Calculated properties

Compound, Space group, System, Functional, Remark, Change in rigid work of separation per Pb atom relative to the pure crystal [eV], "Ideal cleavage strength (rigid separation, estimated at the opening where the r2SCAN stress peaks) [GPa]", "Estimated change in peak cohesive stress (σ_max − σ_max,pure)/σ_max,pure at the r2SCAN peak-traction opening [%]"
Ir (iridium), "Fm-3m, cubic", "(111) cleavage through a layer of substitutional Pb on Ir sites, 3.91 Pb per nm² or 1 per 4 primitive cells of the plane, neutral cell, cut between atomic planes 2.22 Å apart", RPBE on rescaled r2SCAN geometries, not checked against measurements, -1.69, 27.9, -25.2